First-principles data

## Ru (P63/mmc, hexagonal), cleavage fracture on a (0001) plane decorated with Ag_Ru substitutional defects, Ag areal density 3.95 nm⁻², i.e. 1 per 4 in-plane primitive cells, uncharged cell, interlayer spacing 2.13 Å at the cut
r2SCAN+rVV10 on r2SCAN geometries results
remark: not checked against measurements
change in the work of rigid separation from the pure host value, per silver atom: -1.57 eV
critical stress σc for rigid cleavage, estimated at the r²SCAN peak-stress opening: 35.9 GPa
relative shift of the maximum traction from the pure-crystal value, estimated at the opening of maximum traction in r2SCAN: -14.5 %